{"formula": "one Li adatom on free-standing graphene with an isolated C vacancy at a biaxial tensile strain of 6%", "xc": "HSE06+rVV10 on r²SCAN+rVV10 geometries", "remark": "not checked against measurements; leaving the opening costs more", "through-sheet diffusion barrier from where the atom lands [eV]": 1.06}
{"formula": "isolated V atom on a suspended pristine 1T-SnS2 monolayer", "xc": "r²SCAN+rVV10", "remark": "not checked against measurements; assumes that the spin changes freely", "through-sheet diffusion barrier from where the atom lands [eV]": 2.45, "penetration barrier through the sheet from the most stable site [eV]": 4.42}
{"formula": "single Co adatom on a free-standing pristine 1H-TaS2 monolayer", "xc": "r²SCAN+rVV10 on rev-vdW-DF2 geometries", "remark": "not checked against measurements; assumes that the spin changes freely; noisy, as this method makes the sheet falsely magnetic", "through-sheet diffusion barrier from where the atom lands [eV]": 2.46}
{"formula": "one Ti atom on free-standing single-layer h-BN with one missing B atom, under 2% biaxial tensile strain", "xc": "HSE06+rVV10 on r²SCAN+rVV10 geometries", "remark": "not checked against measurements; leaving the opening costs more", "through-sheet diffusion barrier from where the atom lands [eV]": 0.97}
{"formula": "Rh on free-standing pristine 1L h-BN under +6% biaxial strain (tensile)", "xc": "r²SCAN+rVV10", "remark": "not checked against measurements", "through-sheet diffusion barrier from where the atom lands [eV]": 3.28}
{"formula": "pristine monolayer hexagonal BN (h-BN), free-standing, with a single strontium atom on it", "xc": "r²SCAN+rVV10", "remark": "not checked against measurements", "through-sheet diffusion barrier from where the atom lands [eV]": 9.02}
{"formula": "one Al atom on unsupported 1H-MoS2 monolayer at 6% biaxial tensile strain with a closest pair of S vacancies split between the two faces", "xc": "HSE06+rVV10 on r²SCAN+rVV10 geometries", "remark": "not checked against measurements; leaving the opening costs more", "through-sheet diffusion barrier from where the atom lands [eV]": 0.38, "penetration barrier through the sheet from the most stable site [eV]": 0.33}
{"formula": "single Hf adatom on a free-standing pristine 1H-MoSe2 monolayer", "xc": "HSE06+rVV10 on r²SCAN+rVV10 geometries", "remark": "not checked against measurements; the top is a crossing of two electronic states; a lower path may be missing; a trap on the path costs more to leave; the highest hop lies on one face, not in the crossing; assumes that the spin changes freely", "through-sheet diffusion barrier from where the atom lands [eV]": 0.29}
{"formula": "one Li atom on free-standing monolayer 1H-MoS2 with O in place of both S atoms of one column", "xc": "r²SCAN+rVV10", "remark": "not checked against measurements; assumes that the spin changes freely", "through-sheet diffusion barrier from where the atom lands [eV]": 5.42}
{"formula": "one Ru atom on free-standing monolayer 1H-MoS2 with one S vacancy in the top face, under 6% biaxial tensile strain", "xc": "rev-vdW-DF2 on r²SCAN+rVV10 geometries", "remark": "not checked against measurements; assumes that the spin changes freely; leaving the opening costs more", "Ea for penetration of the sheet from above, from the landing site [eV]": 1.33, "activation energy for passing through the sheet from below, starting from the landing site [eV]": 1.33}
{"formula": "single Sb atom on freestanding 1T-ZrS2 monolayer with two S vacancies at nearest sites on opposite faces", "xc": "RPBE on r²SCAN+rVV10 geometries", "remark": "not checked against measurements; may not be converged; the empty opening is metastable; leaving the opening costs more", "through-sheet diffusion barrier from where the atom lands [eV]": 1.61}
{"formula": "single Pd atom on freestanding 1T-TiS2 monolayer with two S vacancies at nearest sites on opposite faces", "xc": "r²SCAN+rVV10", "remark": "not checked against measurements; the empty opening is metastable; a trap on the path costs more to leave; assumes that the spin changes freely", "through-sheet diffusion barrier from where the atom lands [eV]": 0.33}